Calculated properties

We ran SCAN on Cs3RbPb4Br12 in Im-3m, no. 229 (remark: doubtful: it includes the strain energy of another functional's geometry) and found that its mixing enthalpy with respect to Pm-3m CsPbBr3 and Pm-3m RbPbBr3 is -0.101 meV/atom.
We ran optPBE-vdW on Ta substituting for Sc (site 3 of 3) in YSc3Cu4 in P4/mmm (1 in 12) (remark: doubtful: the average over energy may be far from the value at the Fermi level itself, and can even change the other way) and found that its density of electronic states g(E) within roughly 0.4 eV on either side of the Fermi level is 0.874 states/eV per atom.
We ran DFT-LDA on a neutral P-on-Hg antisite in HgP2 in P-3m1 (27-atom cell, P-rich) (remark: doubtful: it includes the strain energy of another functional's geometry) and found that its formation enthalpy is 1.40 eV.
We ran optPBE-vdW on a (11-20)-oriented surface of BaPt3 in R-3m, no. 166 (thickness t = 4.5 Å) (remark: doubtful: it includes the strain energy of another functional's geometry) and found that its E_surf is 1.30 J m⁻².
We ran MS0 on a neutral missing nitrogen atom (v_N) (site 1 of 2) in K3CuC4N4 in R3c, no. 161 (24-atom cell, μi = μi(pure element)) (remark: doubtful: it includes the strain energy of another functional's geometry) and found that its formation enthalpy is 5.71 eV.
When MnPd6Bi in P4/mmm, no. 123 is calculated with r²SCAN, the density of electronic states g(E) within roughly 0.4 eV on either side of the Fermi level is 0.592 states/eV per atom, the spin polarisation near the Fermi level is -1.79 % and the largest atomic spin magnetic moment is 4.326 μ_B.
We ran r²SCAN on mercury at the indium position (Hg_In) in La3Rh2In3 in P31m, no. 157 (1/9 substitution) and found that its substitution energy E_sub is 0.04 eV.
We ran MACE-MPA-0 (machine-learned potential) on manganese at the copper position (Mn_Cu) in Ti3CuAl2 in P2/m, no. 10 (1/4 substitution) and found that its substitution energy E_sub is -0.16 eV.